{"compound": "CrMnAsF", "space_group": "Pmmn", "method": "r2SCAN+rVV10", "formation energy [eV per atom]": -1.11}
{"compound": "Sn3S5", "space_group": "P21/m", "method": "r2SCAN+rVV10", "volume [Å³ per atom]": 23.9}
{"compound": "CoZnPF", "space_group": "Pnma", "method": "r2SCAN+rVV10", "remark": "the magnetic order is undecided", "largest atomic moment [μB]": 0.89, "magnetisation [T]": 0.00, "size of the spin polarisation at Fermi level [%]": 0.00, "lead of parallel spins over the best other order [meV per magnetic atom]": -1}
{"compound": "Bi2NiO5", "space_group": "P-1", "method": "r2SCAN+U+rVV10", "computed least direct gap [eV]": 1.09}
{"compound": "BiSi2Se6", "space_group": "P21/c", "method": "r2SCAN+rVV10", "density [g/cm³]": 4.76, "energy above competing phases [meV/atom]": 39, "cohesive energy [eV/atom]": 3.57}
{"compound": "Co2PdTa4Se12", "space_group": "C2/m", "system": "(40-1) surface, no spin", "method": "r2SCAN+rVV10", "surface energy [J/m²]": 0.28}
{"compound": "GaAlBN3", "space_group": "P21", "method": "r2SCAN meta-GGA", "density [g/cm³]": 4.06, "energy above competing phases [meV/atom]": 216, "cohesive energy [eV/atom]": 5.50}
{"compound": "HoCr2O5", "space_group": "P-1", "method": "r2SCAN+U", "remark": "4f levels left out", "computed band gap [eV]": 0.79}
{"compound": "Zn2SnSb2Te", "space_group": "P3m1", "system": "start: r²SCAN", "method": "G0W0's levels and their symmetry (from r2SCAN, with HSE06's spin-orbit coupling)", "margin of the class by G0W0 [eV]": 0.34, "inversion energy by G0W0 (negative if inverted) [eV]": -0.34}
{"compound": "CuSnP", "space_group": "R-3m", "method": "r2SCAN+rVV10", "density [g/cm³]": 6.27, "energy above competing phases [meV/atom]": 114, "cohesive energy [eV/atom]": 3.70, "states at Fermi level [per eV per atom]": 0.23}
{"compound": "BiIn3Te6", "space_group": "P21/m", "method": "r2SCAN+rVV10", "volume [Å³ per atom]": 36.6}
{"compound": "GaTiN2", "space_group": "Amm2", "method": "r2SCAN meta-GGA", "density [g/cm³]": 5.78, "energy above competing phases [meV/atom]": 68, "cohesive energy [eV/atom]": 5.51, "states at Fermi level [per eV per atom]": 0.21}
{"compound": "Mo3As5", "space_group": "C2/m", "method": "r2SCAN+rVV10", "net magnetic moment [μB per atom]": 0.00}
{"compound": "ScMoO3", "space_group": "R3c", "method": "r2SCAN+U", "net magnetic moment [μB per atom]": 0.00}
{"compound": "K2LiSb3O9", "space_group": "Pn-3", "method": "HSE06 hybrid DFT", "computed least direct gap [eV]": 4.02}
{"compound": "Fe2AlIrO6", "space_group": "Pnnm", "method": "r2SCAN meta-GGA", "density [g/cm³]": 6.80, "energy above competing phases [meV/atom]": 179, "cohesive energy [eV/atom]": 5.41}